First-principles data

According to r²SCAN+rVV10, MgKP in P4/nmm has a mass per unit volume of 2.12 g cm⁻³, an energy above the lowest-energy combination of other phases of -172 meV per atom and an energy of cohesion of 2.91 eV atom⁻¹.

According to r²SCAN+rVV10, ZrSF in Pmmn has a mass per unit volume of 4.20 g cm⁻³, an energy above the lowest-energy combination of other phases of 162 meV per atom, an energy of cohesion of 5.96 eV atom⁻¹ and a Fermi-level density of states of 0.23 per eV per atom.

According to DFT-r2SCAN, TlK3F4 in R3m has a mass per unit volume of 4.19 g cm⁻³ and an energy above the lowest-energy combination of other phases of 16 meV per atom.

At the r²SCAN+rVV10 level, LuRa2CsS4 in Cmmm shows a mass per unit volume of 5.83 g cm⁻³, an energy above the lowest-energy combination of other phases of 66 meV per atom and an energy of cohesion of 4.77 eV atom⁻¹.

According to r²SCAN+rVV10, ordered Cs0.5Rb0.25K0.25Br in R-3m has a mass per unit volume of 3.51 g cm⁻³, an energy above the lowest-energy combination of other phases of 29 meV per atom and an energy of cohesion of 3.15 eV atom⁻¹.

At the DFT-r2SCAN level, Pb2K2O3 in R32 shows a mass per unit volume of 5.69 g cm⁻³, an energy above the lowest-energy combination of other phases of 37 meV per atom and an energy of cohesion of 3.65 eV atom⁻¹. In the lab, Pb2K2O3 (cubic, I213) shows a density of 5.98 g/cm³.

At the DFT-r2SCAN level, Be2WB2 in P-3m1 shows a mass per unit volume of 8.17 g cm⁻³, an energy above the lowest-energy combination of other phases of 113 meV per atom, an energy of cohesion of 5.72 eV atom⁻¹ and a Fermi-level density of states of 0.07 per eV per atom.

According to DFT-r2SCAN, PbP in I4mm has a mass per unit volume of 7.90 g cm⁻³, an energy above the lowest-energy combination of other phases of 167 meV per atom, an energy of cohesion of 2.98 eV atom⁻¹ and a Fermi-level density of states of 0.29 per eV per atom.

At the r²SCAN+rVV10 level, Ca2InS3 in I4/mmm shows a mass per unit volume of 3.55 g cm⁻³, an energy above the lowest-energy combination of other phases of 70 meV per atom, an energy of cohesion of 4.54 eV atom⁻¹ and a Fermi-level density of states of 0.13 per eV per atom.

At the r²SCAN+rVV10 level, Hg2NI in Fd-3m shows a mass per unit volume of 8.51 g cm⁻³, an energy above the lowest-energy combination of other phases of 390 meV per atom and an energy of cohesion of 1.70 eV atom⁻¹.

According to DFT-r2SCAN, orthorhombic perovskite CrLaO3 has a mass per unit volume of 6.75 g cm⁻³, an energy above the lowest-energy combination of other phases of -126 meV per atom and an energy of cohesion of 6.37 eV atom⁻¹. In the lab, it shows a density of 6.773 g/cm³ (perovskite, from unit-cell volume).

At the DFT-r2SCAN level, Rh3Ti in Pm-3m shows a mass per unit volume of 10.62 g cm⁻³, an energy of cohesion of 5.92 eV atom⁻¹ and a Fermi-level density of states of 0.825 per eV per atom. As measured, it has a density of 10.51 g/cm³.

According to DFT-r2SCAN, CsNi2Sb2 in C2/m (no spin) has a mass per unit volume of 5.97 g cm⁻³, an energy of cohesion of 3.32 eV atom⁻¹ and a Fermi-level density of states of 0.397 per eV per atom.

According to r²SCAN+rVV10, HgTl2Br4 in P4/mmm has a mass per unit volume of 7.21 g cm⁻³, an energy above the lowest-energy combination of other phases of 22 meV per atom and an energy of cohesion of 2.40 eV atom⁻¹.

According to r²SCAN+D4, xenotime YPO4 has a mass per unit volume of 4.29 g cm⁻³ and an energy above the lowest-energy combination of other phases of -205 meV per atom. As measured, it has a density of 4.307 g/cm³ (xenotime (zircon type), 299 K, X-ray density, X-ray diffraction).

According to DFT-r2SCAN, BaBr2O4 in C2/m has a mass per unit volume of 4.66 g cm⁻³, an energy above the lowest-energy combination of other phases of 276 meV per atom and an energy of cohesion of 3.13 eV atom⁻¹.

According to r²SCAN+rVV10, KAgTeO3 in R3c has a mass per unit volume of 5.13 g cm⁻³, an energy above the lowest-energy combination of other phases of 118 meV per atom and an energy of cohesion of 3.64 eV atom⁻¹.

According to r²SCAN+rVV10, Lu2Te3 in Fddd has a mass per unit volume of 7.49 g cm⁻³ and an energy of cohesion of 4.89 eV atom⁻¹. In experiments on it, the density is 7.8 g/cm³ (orthorhombic, 298 K).

According to DFT-r2SCAN, Ra5Ge3 in I4/mcm has a mass per unit volume of 6.71 g cm⁻³, an energy above the lowest-energy combination of other phases of 22 meV per atom, an energy of cohesion of 2.84 eV atom⁻¹ and a Fermi-level density of states of 0.33 per eV per atom.

According to optB86b-vdW, CdNaP in Pnma has a mass per unit volume of 4.42 g cm⁻³ and an energy above the lowest-energy combination of other phases of -73 meV per atom.

According to r²SCAN+rVV10, BiTlF4 in R-3m has a mass per unit volume of 7.53 g cm⁻³ and an energy of cohesion of 3.78 eV atom⁻¹.

According to DFT-r2SCAN, Au2MoNb2 in I4/mmm has a mass per unit volume of 13.09 g cm⁻³, an energy above the lowest-energy combination of other phases of -26 meV per atom, an energy of cohesion of 5.25 eV atom⁻¹ and a Fermi-level density of states of 0.53 per eV per atom.

According to DFT-r2SCAN, ThGeO4 in P-43m has a mass per unit volume of 6.58 g cm⁻³, an energy above the lowest-energy combination of other phases of 314 meV per atom and an energy of cohesion of 6.23 eV atom⁻¹. Experimentally, ThGeO4 (scheelite (α), I41/a) has a density of 7.98 g/cm³ (directly measured density).

At the DFT-r2SCAN level, RhScNaH6 in F-43m shows a mass per unit volume of 3.77 g cm⁻³, an energy above the lowest-energy combination of other phases of 41 meV per atom, an energy of cohesion of 3.16 eV atom⁻¹ and a Fermi-level density of states of 0.19 per eV per atom.